First-principles data

| Compound | Space group | System | Theory | Remark | Result | observed |
|---|---|---|---|---|---|---|
| Mg3Li2Au | P-3m1, trigonal | - | DFT (PBEsol) | - | a 4.645 angstrom; length of lattice vector c 5.734 angstrom; volumetric mass density 4.397 g/cc; ⟨dNN⟩ 2.776 angstrom; shortest Li–neighbor distance in the first coordination shell 2.737 angstrom; maximum first-shell bond length around lithium 3.422 angstrom | - |
| In3AsSb2 | Imm2, orthorhombic | - | DFT (PBEsol) | - | a 4.513 angstrom; unit-cell parameter b 13.53 angstrom; length of lattice vector c 6.361 angstrom; volumetric mass density 5.668 g/cc; ⟨dNN⟩ 2.701 angstrom; shortest In–neighbor distance in the first coordination shell 2.639 angstrom | - |
| NaInS2 | R-3m, rhombohedral | - | DFT (PBEsol) | - | a 3.800 angstrom; length of lattice vector c 19.89 angstrom; volumetric mass density 4.043 g/cc; ⟨dNN⟩ 2.694 angstrom; shortest In–neighbor distance in the first coordination shell 2.634 angstrom; maximum first-shell bond length around indium 2.634 angstrom | a = 3.803, c = 19.89 Å (α-NaFeO2 type, X-ray diffraction) |
| Si5C7 | Cm, monoclinic | (010) in-plane biaxial strain of +0.5% | r2SCAN meta-GGA | - | a 12.76 angstrom; unit-cell parameter b 2.768 angstrom; length of lattice vector c 7.321 angstrom; volumetric mass density 2.931 g/cc; ⟨dNN⟩ 1.710 angstrom; shortest Si–neighbor distance in the first coordination shell 1.785 angstrom | - |
| Ti5CN4 | Immm, orthorhombic | [001] axis strained uniaxially by -2.4% | DFT (PBE) | - | a 3.039 angstrom; unit-cell parameter b 4.275 angstrom; length of lattice vector c 14.74 angstrom; volumetric mass density 5.332 g/cc; ⟨dNN⟩ 2.110 angstrom; shortest N–neighbor distance in the first coordination shell 2.107 angstrom | - |
| GaAlAs2 | P3m1, trigonal | - | DFT (PBE) | - | a 4.049 angstrom; length of lattice vector c 6.661 angstrom; volumetric mass density 4.330 g/cc; ⟨dNN⟩ 2.482 angstrom | - |
| HfZrTi2Si4 | Pmmm, orthorhombic | pressurized to 10 GPa | r2SCAN meta-GGA | - | a 3.700 angstrom; unit-cell parameter b 4.297 angstrom; length of lattice vector c 7.540 angstrom; volumetric mass density 6.618 g/cc; ⟨dNN⟩ 2.606 angstrom; shortest Ti–neighbor distance in the first coordination shell 2.569 angstrom | - |
| Ti2TaCu3 | P3m1 | at 10 GPa | DFT (PBEsol) | - | a 2.672 angstrom; length of lattice vector c 13.14 angstrom; volumetric mass density 9.550 g/cc; ⟨dNN⟩ 2.602 angstrom; shortest Ti–neighbor distance in the first coordination shell 2.633 angstrom; maximum first-shell bond length around titanium 2.931 angstrom | - |
| AgPd2Sn | F-43m, cubic | - | DFT (PBE) | - | a 6.519 angstrom; volumetric mass density 10.54 g/cc; ⟨dNN⟩ 2.823 angstrom | - |
| In4GaAlP6 | Pm, monoclinic | [100] axis strained uniaxially by -1.5% | DFT (PBE) | - | a 7.007 angstrom; unit-cell parameter b 4.123 angstrom; length of lattice vector c 10.08 angstrom; volumetric mass density 4.230 g/cc; ⟨dNN⟩ 2.462 angstrom; shortest P–neighbor distance in the first coordination shell 2.396 angstrom | - |
| Pb2SnRuO6 | P4/mmm, tetragonal | pressurized to 9 GPa | DFT (PBEsol) | - | a 3.910 angstrom; length of lattice vector c 8.021 angstrom; volumetric mass density 9.886 g/cc; ⟨dNN⟩ 2.120 angstrom; average of the 6 shortest interatomic distances from the Ru site 1.959 angstrom | - |
| NaGaSeTe | P-6m2, hexagonal | - | PBE+D3(BJ) | doubtful | a 4.212 angstrom; length of lattice vector c 15.38 angstrom | - |